DFT results

Task: estimate the DFT-r2SCAN result for Al4ZnCo3 [#123].
Answer: ε_2 at 0.5 eV excluding the intraband (Drude) term 54, ε_2 at 0.75 eV excluding the intraband (Drude) term 38, ε_2 at 1 eV excluding the intraband (Drude) term 36, ε_2 at 1.25 eV excluding the intraband (Drude) term 37, ε_2 at 1.5 eV excluding the intraband (Drude) term 27 and ε_2 at 2 eV excluding the intraband (Drude) term 20

Q: What does DFT-r2SCAN give for Mo4W5Nb [#123]?
A: The ε_2 at 3 eV excluding the intraband (Drude) term is 23 and the ε_2 at 5 eV excluding the intraband (Drude) term is 26.

Q: What does DFT-r2SCAN give for Zn2CuNi [#65]?
A: The ε_2 at 3 eV excluding the intraband (Drude) term is 12 and the ε_2 at 5 eV excluding the intraband (Drude) term is 8.6.

Task: estimate the r²SCAN+rVV10 result for MoHS [#11].
Answer: ε_2 at 0.5 eV excluding the intraband (Drude) term 4.5, ε_2 at 0.75 eV excluding the intraband (Drude) term 10, ε_2 at 1 eV excluding the intraband (Drude) term 10, ε_2 at 1.25 eV excluding the intraband (Drude) term 7.2, ε_2 at 1.5 eV excluding the intraband (Drude) term 5.3 and ε_2 at 2 eV excluding the intraband (Drude) term 6.0

Q: What does DFT-r2SCAN give for Bi4Pd2Rh [#12]?
A: The ε_2 at 3 eV excluding the intraband (Drude) term is 13 and the ε_2 at 5 eV excluding the intraband (Drude) term is 5.0.

Task: estimate the DFT-r2SCAN result for AlZnDy [#194].
Answer: ε_2 at 3 eV excluding the intraband (Drude) term 13 and ε_2 at 5 eV excluding the intraband (Drude) term 8.5

Task: estimate the DFT-r2SCAN result for CuPtNi [#44].
Answer: ε_2 at 0.5 eV excluding the intraband (Drude) term 87, ε_2 at 0.75 eV excluding the intraband (Drude) term 57, ε_2 at 1 eV excluding the intraband (Drude) term 36, ε_2 at 1.25 eV excluding the intraband (Drude) term 33, ε_2 at 1.5 eV excluding the intraband (Drude) term 33 and ε_2 at 2 eV excluding the intraband (Drude) term 21

Q: What does DFT-r2SCAN give for CuNiSr [#187]?
A: The ε_2 at 3 eV excluding the intraband (Drude) term is 11 and the ε_2 at 5 eV excluding the intraband (Drude) term is 3.3.

Q: What does DFT-r2SCAN give for Pd2SrAs2 [#139]?
A: The ε_2 at 0.5 eV excluding the intraband (Drude) term is 76, the ε_2 at 0.75 eV excluding the intraband (Drude) term is 25, the ε_2 at 1 eV excluding the intraband (Drude) term is 15, the ε_2 at 1.25 eV excluding the intraband (Drude) term is 12, the ε_2 at 1.5 eV excluding the intraband (Drude) term is 9.6 and the ε_2 at 2 eV excluding the intraband (Drude) term is 7.5.

Task: estimate the DFT-r2SCAN result for Bi2SnIn2Au7 [#12].
Answer: ε_2 at 3 eV excluding the intraband (Drude) term 8.3 and ε_2 at 5 eV excluding the intraband (Drude) term 4.7

Task: estimate the DFT-r2SCAN result for Mo3TaB2C2 [#38].
Answer: ε_2 at 3 eV excluding the intraband (Drude) term 19 and ε_2 at 5 eV excluding the intraband (Drude) term 13

Q: What does DFT-r2SCAN give for Zn4YSr3 [#123]?
A: The ε_2 at 0.5 eV excluding the intraband (Drude) term is 94, the ε_2 at 0.75 eV excluding the intraband (Drude) term is 54, the ε_2 at 1 eV excluding the intraband (Drude) term is 22, the ε_2 at 1.25 eV excluding the intraband (Drude) term is 16, the ε_2 at 1.5 eV excluding the intraband (Drude) term is 13 and the ε_2 at 2 eV excluding the intraband (Drude) term is 11.

Q: What does DFT-r2SCAN give for GaPtGe [#216]?
A: The ε_2 at 3 eV excluding the intraband (Drude) term is 13 and the ε_2 at 5 eV excluding the intraband (Drude) term is 4.9.

Q: What does DFT-r2SCAN give for Ga4Ir2RhBa [#166]?
A: The ε_2 at 3 eV excluding the intraband (Drude) term is 11 and the ε_2 at 5 eV excluding the intraband (Drude) term is 5.6.

Task: estimate the DFT-r2SCAN result for IrCuZn2 [Cmmm].
Answer: ε_2 at 0.5 eV excluding the intraband (Drude) term 27, ε_2 at 0.75 eV excluding the intraband (Drude) term 27, ε_2 at 1 eV excluding the intraband (Drude) term 19, ε_2 at 1.25 eV excluding the intraband (Drude) term 15, ε_2 at 1.5 eV excluding the intraband (Drude) term 14 and ε_2 at 2 eV excluding the intraband (Drude) term 13

Q: What does DFT-r2SCAN give for AlCuHf2 [#38]?
A: The ε_2 at 3 eV excluding the intraband (Drude) term is 9.0 and the ε_2 at 5 eV excluding the intraband (Drude) term is 9.5.

Q: What does DFT-r2SCAN give for Zn4CuBa [#12]?
A: The ε_2 at 3 eV excluding the intraband (Drude) term is 9.4 and the ε_2 at 5 eV excluding the intraband (Drude) term is 4.3.

Task: estimate the DFT-r2SCAN result for PdIr3Y2Ge4 [#115].
Answer: ε_2 at 3 eV excluding the intraband (Drude) term 9.1 and ε_2 at 5 eV excluding the intraband (Drude) term 7.4

Q: What does DFT-r2SCAN give for Al8Fe4Er [#139]?
A: The ε_2 at 3 eV excluding the intraband (Drude) term is 15 and the ε_2 at 5 eV excluding the intraband (Drude) term is 12.

Task: estimate the DFT-r2SCAN result for Sn4Au3Li [#186].
Answer: ε_2 at 3 eV excluding the intraband (Drude) term 9.0 and ε_2 at 5 eV excluding the intraband (Drude) term 4.3

Q: What does DFT-r2SCAN give for ZnPt6Rh [#123]?
A: The ε_2 at 3 eV excluding the intraband (Drude) term is 13 and the ε_2 at 5 eV excluding the intraband (Drude) term is 5.3.

Q: What does DFT-r2SCAN give for Yb2ScSbO6 [P21/c]?
A: The ε_2 at 3 eV excluding the intraband (Drude) term is 0.16 and the ε_2 at 5 eV excluding the intraband (Drude) term is 1.4.

Task: estimate the DFT-r2SCAN result for Al2RuSc [#11].
Answer: ε_2 at 3 eV excluding the intraband (Drude) term 16 and ε_2 at 5 eV excluding the intraband (Drude) term 7.7

Task: estimate the DFT-r2SCAN result for Pd5MgLa2 [#107].
Answer: ε_2 at 0.5 eV excluding the intraband (Drude) term 49, ε_2 at 0.75 eV excluding the intraband (Drude) term 32, ε_2 at 1 eV excluding the intraband (Drude) term 33, ε_2 at 1.25 eV excluding the intraband (Drude) term 30, ε_2 at 1.5 eV excluding the intraband (Drude) term 24 and ε_2 at 2 eV excluding the intraband (Drude) term 13

Q: What does DFT-r2SCAN give for GaFeV4C2 [#187]?
A: The ε_2 at 0.5 eV excluding the intraband (Drude) term is 64, the ε_2 at 0.75 eV excluding the intraband (Drude) term is 39, the ε_2 at 1 eV excluding the intraband (Drude) term is 33, the ε_2 at 1.25 eV excluding the intraband (Drude) term is 36, the ε_2 at 1.5 eV excluding the intraband (Drude) term is 39 and the ε_2 at 2 eV excluding the intraband (Drude) term is 24.

Task: estimate the DFT-r2SCAN result for PtPd2MgB [#123].
Answer: ε_2 at 3 eV excluding the intraband (Drude) term 9.1 and ε_2 at 5 eV excluding the intraband (Drude) term 4.7

Q: What does DFT-r2SCAN give for Al3Ir2NiSc3 [#189]?
A: The ε_2 at 3 eV excluding the intraband (Drude) term is 15 and the ε_2 at 5 eV excluding the intraband (Drude) term is 7.8.

Task: estimate the DFT-r2SCAN result for Ga2AuCa5 [#140].
Answer: ε_2 at 0.5 eV excluding the intraband (Drude) term 69, ε_2 at 0.75 eV excluding the intraband (Drude) term 39, ε_2 at 1 eV excluding the intraband (Drude) term 29, ε_2 at 1.25 eV excluding the intraband (Drude) term 20, ε_2 at 1.5 eV excluding the intraband (Drude) term 21 and ε_2 at 2 eV excluding the intraband (Drude) term 14

Task: estimate the DFT-r2SCAN result for Sn2IrLa [#63].
Answer: ε_2 at 3 eV excluding the intraband (Drude) term 13 and ε_2 at 5 eV excluding the intraband (Drude) term 11

Task: estimate the DFT-r2SCAN result for Ga9Sr5 [#166].
Answer: ε_2 at 3 eV excluding the intraband (Drude) term 14 and ε_2 at 5 eV excluding the intraband (Drude) term 5.7

Task: estimate the DFT-r2SCAN result for CaAg3Zn8 [P3m1].
Answer: ε_2 at 3 eV excluding the intraband (Drude) term 11 and ε_2 at 5 eV excluding the intraband (Drude) term 3.9

Q: What does DFT-r2SCAN give for Zr2HfMgN4 [#10]?
A: The ε_2 at 0.5 eV excluding the intraband (Drude) term is 6.7, the ε_2 at 0.75 eV excluding the intraband (Drude) term is 5.4, the ε_2 at 1 eV excluding the intraband (Drude) term is 2.5, the ε_2 at 1.25 eV excluding the intraband (Drude) term is 2.3, the ε_2 at 1.5 eV excluding the intraband (Drude) term is 2.5 and the ε_2 at 2 eV excluding the intraband (Drude) term is 3.6.